DFT results

[HSE] AuGa (space group P21/m) (remark: doubtful): mean Fermi velocity = 9.870 10⁵ m/s
[MN15-L] Hf2Sn (space group I4/mmm), +3% equibiaxial strain in (001), other strain components zero: mean Fermi velocity = 3.525 10⁵ m/s
[MS2] HfAuCuIn (space group F-43m) (remark: doubtful): mean Fermi velocity = 7.076 10⁵ m/s
[WC] BaIn3 (space group Pm-3m) (remark: doubtful): mean Fermi velocity = 6.867 10⁵ m/s
[BLYP] δ-WC (remark: doubtful): mean Fermi velocity = 5.035 10⁵ m/s
[SOGGA] YHfPt2 (space group P4/mmm): mean Fermi velocity = 4.637 10⁵ m/s, shear modulus (Hill average) = 39.91 GPa, Young's modulus (Hill average) = 109.7 GPa, elastic constant C11 = 188.1 GPa, elastic constant C12 = 124.2 GPa, elastic constant C13 = 121.8 GPa
[GGA-PBEsol] MoPt3 (space group Pm-3m), +1.5% equibiaxial strain in (001), other strain components zero (remark: doubtful): mean Fermi velocity = 3.027 10⁵ m/s
[BLYP] InBi (space group P4/mmm), P = 1 GPa (remark: doubtful): mean Fermi velocity = 8.324 10⁵ m/s
[vdW-DF3-opt2] L12 Pt3Ag (space group Pm-3m): mean Fermi velocity = 4.241 10⁵ m/s
[MS-PBEl] LiAg3 (space group Pm-3m): mean Fermi velocity = 9.960 10⁵ m/s
[HSE] YAu2Al (space group Fm-3m) (remark: doubtful): mean Fermi velocity = 9.719 10⁵ m/s
[GGA-PBEsol] Au2CuZn (space group P4/mmm) (remark: doubtful): mean Fermi velocity = 11.47 10⁵ m/s
[BEEF-vdW] TaZnGa2 (space group P4/mmm), on the lattice of TaZnAl2 (remark: doubtful): mean Fermi velocity = 5.976 10⁵ m/s
[N12] TiNi2Pt (space group P4/mmm): mean Fermi velocity = 2.021 10⁵ m/s
[LDA] Zn2Al (space group Immm) (remark: doubtful): mean Fermi velocity = 12.87 10⁵ m/s
[GGA-PBEsol] Fe2MnPd (space group Fm-3m), at 15 GPa: mean Fermi velocity = 1.775 10⁵ m/s, largest spin moment on one atom = 2.464 μB
[r²SCAN] NbN (space group Fm-3m), P = 1.5 GPa: mean Fermi velocity = 9.039 10⁵ m/s, enthalpy relative to the P63/mmc structure = -15.35 meV/atom
[r²SCAN] V2C (space group P-3m1) (remark: doubtful): mean Fermi velocity = 2.221 10⁵ m/s
[SCAN] InBi2 (space group P6/mmm), +1.6% uniaxial strain along [1-100], other dimensions held (remark: doubtful): mean Fermi velocity = 10.59 10⁵ m/s
[AM05] PdTe (space group P63mc) (remark: doubtful): mean Fermi velocity = 5.322 10⁵ m/s
[AM05] AgW3 (space group Fm-3m) (remark: doubtful): mean Fermi velocity = 2.415 10⁵ m/s
[r²SCAN] PtCu3 (space group Pmm2) (remark: doubtful): mean Fermi velocity = 6.912 10⁵ m/s
[GGA-PBEsol] Ni3Zn (space group I4/mmm): mean Fermi velocity = 1.978 10⁵ m/s, spin polarisation near the Fermi level = -56.32 %, shear modulus (Hill average) = 78.21 GPa, Young's modulus (Hill average) = 207.5 GPa, elastic constant C11 = 258.4 GPa, elastic constant C12 = 162.7 GPa
[GGA-PBEsol] L12 FePd3 (space group Pm-3m), at 2.5 GPa (remark: doubtful): mean Fermi velocity = 2.744 10⁵ m/s
[r²SCAN+rVV10] Sr2CoGe (space group R3m), +1% uniaxial strain along [0001] (remark: doubtful): mean Fermi velocity = 3.031 10⁵ m/s
[r²SCAN] ZrMoN2 (space group P4/mmm) (remark: doubtful): mean Fermi velocity = 4.986 10⁵ m/s
[r²SCAN] ordered Ta0.5Nb0.5C (space group P-6m2) (remark: doubtful): mean Fermi velocity = 4.747 10⁵ m/s
[WC] CaNi2Al (space group P4/mmm) (remark: doubtful): mean Fermi velocity = 3.942 10⁵ m/s
[WC] RuGe2 (space group P4/mmm), at the lattice parameters of RuSi2 (remark: doubtful): mean Fermi velocity = 3.814 10⁵ m/s
[HSEsol+SOC] ZrInAl2 (space group P4/mmm) (remark: doubtful): mean Fermi velocity = 6.569 10⁵ m/s
[r²SCAN] Cu3Mg (space group Pm-3m), at the lattice parameters of Cu3Ag (remark: doubtful): mean Fermi velocity = 10.86 10⁵ m/s
[r²SCAN+rVV10] BaPbAsCl (space group Pmm2), at the lattice parameters of BaPbPCl (remark: doubtful): mean Fermi velocity = 3.544 10⁵ m/s